First-principles data

We ran ωB97X-D3(BJ) on gaseous P(NH2)(NHtBu)2⁺ (doublet, cation of: aminobis(tert-butylamino)phosphine) and found that its E_ZPE is 8.374 eV.

We ran ωB97X-D3(BJ) on gaseous Cu(acac)(thf)⁻ (doublet, in loosely held pieces, anion of: (acetylacetonato)(tetrahydrofuran)copper) (remark: the ion is at best metastable) and found that its E_ZPE is 6.271 eV.

We ran ωB97X-D3(BJ) on gaseous ScCl2(NEt2) (name: dichloro(diethylamido)scandium) and found that its E_ZPE is 3.847 eV.

When gaseous Zr(NCO)(NMe2)3 (name: tris(dimethylamido)(isocyanato)zirconium) is calculated with ωB97X-D3(BJ), the E_ZPE is 7.050 eV.

We ran ωB97X-D3(BJ) on gaseous CoCp(thf)⁺ (quartet, cation of: (cyclopentadienyl)(tetrahydrofuran)cobalt) and found that its E_ZPE is 5.570 eV.

We ran ωB97X-D3(BJ) on gaseous ScCl2(NMe2)⁺ (doublet, cation of: dichloro(dimethylamido)scandium) and found that its E_ZPE is 2.257 eV.

We ran ωB97X-D3(BJ) on gaseous NbF4(NEtMe)⁺ (doublet, cation of: (ethylmethylamido)tetrafluoroniobium) (remark: the ion is at best metastable) and found that its E_ZPE is 3.239 eV.

We ran ωB97X-D3(BJ) on gaseous SbH2(NEt2)⁻ (doublet, anion of: (diethylamido)dihydridoantimony) (remark: the ion is at best metastable) and found that its E_ZPE is 4.047 eV.

When gaseous As(iPr)3⁺ (doublet, cation of: triisopropylarsine) is calculated with ωB97X-D3(BJ), the E_ZPE is 7.749 eV.

When gaseous La(allyl)3⁻ (doublet, anion of: tris(allyl)lanthanum) is calculated with ωB97X-D3(BJ), the E_ZPE is 5.517 eV.

We ran ωB97X-D3(BJ) on gaseous Ru(CO)2(tBu-dad) (name: dicarbonyl(1,4-di-tert-butyl-1,4-diazabutadiene)ruthenium) (remark: a ground state's spin is unsure) and found that its E_ZPE is 8.428 eV.

When gaseous PtCp2⁻ (doublet, rearranged, anion of: bis(cyclopentadienyl)platinum) is calculated with ωB97X-D3(BJ), the E_ZPE is 4.461 eV.

We ran ωB97X-D3(BJ) on gaseous CrCpF (name: (cyclopentadienyl)fluorochromium) and found that its E_ZPE is 2.328 eV.